[PBEsol] tetragonal Sc4RuCo (I422, No. 97), (100) facet, thickness t = 6.3 Å: surface formation energy = 1.31 J/m^2
[HSE06] trigonal K2CuIrH6 (P-3m1, No. 164), (11-20) facet, thickness t = 8.4 Å: calculated band gap E_g = 2.42 eV
[HSE12s+SOC] Mg3RhAg2, (101)-oriented slab, with a thickness of about 9 Å, orientation given in the ordered crystal's own axes: calculated band gap E_g = 0.00 eV
[PBEsol] rhombohedral Zr4NbN5 (R-3m, No. 166), neutral H interstitial, 30-site supercell, all Δμ = 0 relative to the elemental phases: energy of formation = 1.33 eV